When VPt2Si3 (space group Pmc21) (-1.2% biaxial strain in the (001) plane) is calculated with TPSS, the density of electronic states g(E) within roughly 0.4 eV on either side of the Fermi level is 0.336 states/eV per atom.

We ran PBE on Co$_2$Ni$_3$Si$_{10}$ (space group #139) (-3% equibiaxial strain in (001)) and found that its density of electronic states g(E) within roughly 0.4 eV on either side of the Fermi level is 0.206 states/eV per atom.

We ran WC on BaMo$_6$S$_8$ Chevrel phase (+1.6% equibiaxial strain in (0001)) (remark: doubtful) and found that its density of electronic states g(E) within roughly 0.4 eV on either side of the Fermi level is 0.490 states/eV per atom.

When Hf$_2$MoSi$_8$W (space group #35) (with the lattice vectors of Ta$_2$WMoSi$_8$) is calculated with LDA, the density of electronic states g(E) within roughly 0.4 eV on either side of the Fermi level is 0.366 states/eV per atom.

We ran optB88-vdW on IrCo (space group R-3m) (+1.2% uniaxial strain along [0001]) and found that its density of electronic states g(E) within roughly 0.4 eV on either side of the Fermi level is 1.308 states/eV per atom and its largest single-site spin moment (m$_{max}$) is 1.398 μB.

We ran PBEsol on chromium nitride (CrN) (space group #139) (+1.2% equibiaxial strain in (001)) (remark: doubtful) and found that its density of electronic states g(E) within roughly 0.4 eV on either side of the Fermi level is 0.618 states/eV per atom.

We ran PBEsol on FeRu (space group #221) ((001) biaxial strain, ε$_∥$ = +2%, ε$_⊥$ = 0) and found that its density of electronic states g(E) within roughly 0.4 eV on either side of the Fermi level is 0.999 states/eV per atom, its largest single-site spin moment (m$_{max}$) is 2.539 μB, its E$_{strain}$ is 14.00 meV atom⁻¹ and its average in-plane normal stress (+ tensile, − compressive) is 9.284 GPa.

When thiospinel nickel cobalt sulfide is calculated with optB88-vdW, the density of electronic states g(E) within roughly 0.4 eV on either side of the Fermi level is 0.525 states/eV per atom.

When boron antimonide (BSb) (space group #139) is calculated with PBE (remark: doubtful), the density of electronic states g(E) within roughly 0.4 eV on either side of the Fermi level is 0.417 states/eV per atom.

When Ge$_2$Sc$_2$Te$_5$ (space group #164) (P$\bar{3}$m1 site ordering, fraction of unlike pairs = 14%) is calculated with PBE, the density of electronic states g(E) within roughly 0.4 eV on either side of the Fermi level is 0.213 states/eV per atom.

We ran r2SCAN+D3(BJ) on Pt$_2$SnTaTe$_8$ (space group #10) ((001) biaxial strain, ε$_∥$ = +1.5%, ε$_⊥$ = 0) and found that its density of electronic states g(E) within roughly 0.4 eV on either side of the Fermi level is 0.508 states/eV per atom, its E$_{strain}$ is 3.378 meV atom⁻¹ and its average in-plane normal stress (+ tensile, − compressive) is 1.294 GPa.

We ran PBE on AlHf$_2$N$_3$Ti$_2$ (space group #194) (-1% equibiaxial strain in (0001)) and found that its density of electronic states g(E) within roughly 0.4 eV on either side of the Fermi level is 0.278 states/eV per atom, its E$_{strain}$ is 3.089 meV atom⁻¹ and its average in-plane normal stress (+ tensile, − compressive) is -3.974 GPa.